First-principles data

MS2 predicts that ordered Si$_{0.5}$Ge$_{0.25}$Sn$_{0.25}$ (space group P$\bar{4}$m2, #115) (+2% biaxial strain in the (001) plane) has an E(ε) − E(0) of 7.528 meV atom⁻¹ and a ⟨σ$_∥$⟩ (tension positive) of 2.507 GPa.
LDA predicts that kyanite (Al2SiO5) (space group P-1) (at 4.5 GPa) has a theoretical VBM–CBM gap of 5.9 eV. In experiments on Al2SiO5 (kyanite, P-1) at ambient pressure, the band gap is 9.4 eV (300 K, normal-incidence specular reflectance).
MACE-MPA-0 (machine-learned potential) gives antiperovskite Cr$_3$PtN (+1.2% biaxial strain in the (111) plane) an E(ε) − E(0) of 2.764 meV atom⁻¹ and a ⟨σ$_∥$⟩ (tension positive) of 3.180 GPa.
PBEsol gives AlB2-type YB2 (space group P6/mmm) (+0.8% biaxial strain in the (0001) plane) an electronic density of states near the Fermi level (within about 0.2 eV) of 0.324 states/eV per atom, a mean Fermi velocity ⟨v$_F$⟩ of 6.033 10⁵ m/s, an E(ε) − E(0) of 1.837 meV atom⁻¹ and a ⟨σ$_∥$⟩ (tension positive) of 3.102 GPa.
CHGNet 0.3.0+D3(BJ) (machine-learned potential) gives tetragonal rutile stannic oxide (-1.5% uniaxial strain along [001]) an E(ε) − E(0) of 1.999 meV atom⁻¹ and a σ (uniaxial, tension positive) of -3.279 GPa.
AM05 predicts that ordered Ba$_{0.5}$Ca$_{0.5}$F$_2$ (space group R$\bar{3}$m, #166) (+1% biaxial strain in the (0001) plane) has a theoretical VBM–CBM gap of 6.5 eV.
PBE gives hexagonal Mg2Ni (space group P6222) an electronic density of states near the Fermi level (within about 0.4 eV) of 0.497 states/eV per atom.
PET-OMat-S+D3(BJ) (machine-learned potential) predicts that AlB3N4 (space group Imm2) has a volume per atom of 11 A^3/atom.